According to RPBE on rescaled r2SCAN geometries, one additional C atom incorporated in an amorphous Ti₄₂Si₈N₅₀ matrix (mean over cells, without zero-point energy) (remark: not checked against measurements; the glass itself settled at a saddle, which makes this unsure; for H in metallic glasses such barriers are mostly above the measured ones; a learned potential made the glass) has an activation energy of permeation (per atom, from diamond) of 2.94 eV.